Formula  Symmetry  Theory  Mean distance between the silicon site and the 7 closest atoms [angstrom]
SiZrO₄  P2₁  GGA-PBE  2.095